formula	functional	remark	adatom binding energy relative to the free atom (negative = bound) [eV]
a single Ti adatom on Rh(111) under 3% of biaxial tension	DFT-PBEsol	the same calculation in r2SCAN+rVV10 missed its lab check on metal adatoms	-7.293
adsorbed V monomer on ML 1T-ZrS2	HSE06+D3(BJ)//r²SCAN+rVV10	the same calculation in r2SCAN+rVV10 missed its lab check on metal adatoms; the program warned about an electronic state; may depend on the cell and k-mesh	-3.528
lone Na adatom on the H-terminated 4H-SiC(0001) surface, one H per top-layer Si	DFT-PBEsol	the same calculation in r2SCAN+rVV10 missed its lab check on metal adatoms	-0.394
single vanadium atom on the (10-10) face of ruthenium	DFT-PBEsol	the same calculation in r2SCAN+rVV10 missed its lab check on metal adatoms	-6.084
single Au adatom on diamond(111) passivated by one H per top-layer C atom	HSE06+D3(BJ)//r²SCAN+rVV10	the same calculation in r2SCAN+rVV10 missed its lab check on metal adatoms	-0.515
single Al adatom on monolayer h-BN under 3% of biaxial tension	rev-vdW-DF2	the same calculation in r2SCAN+rVV10 missed its lab check on metal adatoms	-0.386
single rhenium atom on the (0001) face of hafnium	DFT-PBEsol	the same calculation in r2SCAN+rVV10 missed its lab check on metal adatoms	-6.929
single Sb adatom on a MoTe2 monolayer	HSE06+D3(BJ)//r²SCAN+rVV10	not checked against measurements	-0.683
Bi monomer on bare TaC(100)	RPBE	the same calculation in r2SCAN+rVV10 missed its lab check on metal adatoms	-2.206
one Cr atom adsorbed on O-covered TiN(111) (1 ML O at the positions of the next N plane)	RPBE	the same calculation in r2SCAN+rVV10 missed its lab check on metal adatoms; an idealized termination	-1.821
Bi monomer on bare InP(110)	DFT-PBEsol	the same calculation in r2SCAN+rVV10 missed its lab check on metal adatoms	-2.141
isolated Au atom on a WSe2 monolayer under 3% in-plane biaxial tensile strain	r²SCAN+rVV10	this method missed its lab check on metal adatoms	-0.970
Mo/Al(111) (single adatom, 1.5% biaxial tensile strain)	DFT-PBEsol	the same calculation in r2SCAN+rVV10 missed its lab check on metal adatoms; functionals disagree on its spin	-3.917
a single Mo adatom on Pt(111) under 1.5% of biaxial tension	RPBE	the same calculation in r2SCAN+rVV10 missed its lab check on metal adatoms; the program warned about an electronic state	-4.622
adsorbed Rh monomer on ML 1T-PtS2	HSE06+D3(BJ)//r²SCAN+rVV10	the same calculation in r2SCAN+rVV10 missed its lab check on metal adatoms	-2.499
single Ga adatom on a MoSe2 monolayer	r²SCAN+rVV10	this method missed its lab check on metal adatoms; may depend on the cell and k-mesh	-1.224
single Si adatom on Si(100)-(2×1), with one H on each dimer atom	HSE06+D3(BJ)//r²SCAN+rVV10	not checked against measurements; the adatom is metastable, as it's lower once it enters or rearranges the surface; it has partly or wholly broken a bond of the surface	-2.873
Ag monomer on bare TiC(100)	rev-vdW-DF2	the same calculation in r2SCAN+rVV10 missed its lab check on metal adatoms	-1.648
single iron atom on the (110) face of tungsten	r²SCAN+rVV10	this method missed its lab check on metal adatoms	-4.561
single sulfur atom on the (0001) face of titanium	RPBE	not checked against measurements	-6.167
isolated Co adatom on a pseudomorphic Pd monolayer on Cu(111)	DFT-PBEsol	the same calculation in r2SCAN+rVV10 missed its lab check on metal adatoms; the adatom is metastable, as it's lower once it enters or rearranges the surface; the adatom is partly embedded, or the surface buckles under it; the added element's arrangement is assumed	-3.641
Al monomer on bare RuO2(110)	r²SCAN+rVV10	this method missed its lab check on metal adatoms; the slab's magnetism may be an artefact	-4.953
isolated W adatom on a pseudomorphic Mo monolayer on Ta(110)	RPBE	the same calculation in r2SCAN+rVV10 missed its lab check on metal adatoms; the added element's arrangement is assumed	-5.922
one adsorbed Ni atom on a (111)-oriented Au substrate compressed by 1.5% along both in-plane directions	r²SCAN+rVV10	this method missed its lab check on metal adatoms	-2.986
one adsorbed Pt atom on a (111)-oriented Ir substrate compressed by 1.5% along both in-plane directions	r²SCAN+rVV10	this method missed its lab check on metal adatoms	-5.143
single magnesium atom on the (211) face of molybdenum	r²SCAN+rVV10	this method missed its lab check on metal adatoms; the slab's magnetism may be an artefact	-2.680
single phosphorus atom on the (100) face of iron	RPBE	not checked against measurements	-5.314
a single Au adatom on Os(0001)	DFT-PBEsol	the same calculation in r2SCAN+rVV10 missed its lab check on metal adatoms	-3.721
Ti monomer on bare MgO(100)	DFT-PBEsol	the same calculation in r2SCAN+rVV10 missed its lab check on metal adatoms	-1.926
Pd₁ on the siloxane-bridged α-quartz SiO2(0001) surface	rev-vdW-DF2	the same calculation in r2SCAN+rVV10 missed its lab check on metal adatoms	-0.418
one Zn adatom on a θ-TaN(0001) slab whose next N layer is wholly NH	r²SCAN+rVV10	this method missed its lab check on metal adatoms; the program warned about an electronic state; the slab's magnetism may be an artefact; an idealized termination	-0.219
a single Pt adatom on monolayer 1T-HfSe2	rev-vdW-DF2	the same calculation in r2SCAN+rVV10 missed its lab check on metal adatoms	-4.697